DFT results

crystal; case; method; remark; C_Q (e²qQ/h) of ¹⁷O [MHz]; ηQ
non-crystalline InGaZnO4; "O atom (bonded to 1 In, 1 Ga and 1 Zn; 1.73 Å from the defect) at interstitial H (charge -1; as a hydroxyl; nearest metals Zn at 2.3 Å, Ga at 2.3 Å, In at 2.6 Å, Ga at 2.7 Å and Ga at 3.2 Å)"; DFT (r2SCAN); "such values missed their lab check; a learned potential made the glass; it may ionize in a larger cell; metals trap two of the electrons, and in HSE06 such forms are almost never as stable as charge +1; includes a lasting rearrangement of the glass; the sign means little, as η is near 1"; -4.28; 0.90